Simulation summary

crystal & symmetry & case & theory & remark & (PF/τ)_max (300 K) [×10¹⁰ W/(m K² s)] & (PF/τ)_max (600 K) [×10¹⁰ W/(m K² s)] & (PF/τ)_max (900 K) [×10¹⁰ W/(m K² s)] \\
\hline
ZnInON & Pmc21 & electrons & r2SCAN with spin–orbit coupling & The undoped crystal's own electrons and holes change the coefficient by 10 μV/K or more up to 10¹⁸ per cm³ at 600 K and up to 10¹⁹ at 900 K, and the second set's often at heavier doping and lower temperature too. Those values hang on the gap, and on giving electrons and holes the same relaxation time. r2SCAN usually makes a gap too narrow. HSE06 gives these bands a gap of 1.10 eV & 0.89 & 2.6 & 5.1 \\
BaThBr6 & Pmma & hole-type charge carriers & r2SCAN with spin–orbit coupling & - & 5.0 & 8.7 & 11 \\
SrZnOSe & P6_3mc & n-type conduction & HSE06 with spin–orbit coupling & - & 2.1 & 5.7 & 12 \\
antiferrodistortive SrTiO3 & - & hole-type charge carriers & r2SCAN with spin–orbit coupling & - & 34 & 69 & 90 \\